Simulation summary

We ran HSE06 ΔSCF on r²SCAN+rVV10 geometries on a surface Hf atom (bonded to 6 O, and to N of the adsorbate; 1.0 Å below the adsorbate-free surface's top heavy atom; one of 3 alike) beside the adsorbed product of the step Hf(NEtMe)4 → Hf(NEtMe)3* + NEtMe* on bare monoclinic HfO2(-111) (coverage 0.76 per nm²) (remark: its lab check passed, but had no case like this; the product may have lower forms; less sure for a transition metal in a compound) and found that its Hf 4f7/2 CLS relative to the substrate component is 0.00 eV. We ran HSE06 ΔSCF on r²SCAN+rVV10 geometries on a Hf atom (in C6H17HfN2O2; bonded to 2 N and 2 O, and to 2 O of the surface) of the adsorbed product of the step O-Hf(NEtMe)3* + H2O2 → O-Hf(NEtMe)2(OOH)* + HNEtMe (earlier: Hf(NEtMe)4 binds at O-H and loses NEtMe as HNEtMe) on α-cristobalite SiO2(101) with 4.9 single silanols per nm² (coverage 0.61 per nm²) (remark: not checked against measurements; the product may have lower forms; less sure for a transition metal in a compound) and found that its ΔBE(Hf 4f7/2) vs. Hf bonded to 4 N in Hf(NEtMe)4(g) is 1.13 eV.